Calculated properties

Calculations on Mn8 Ta1 Ti3 (space group P3m1, No. 156) with DFT-r2SCAN yield a compression modulus of 92 GPa.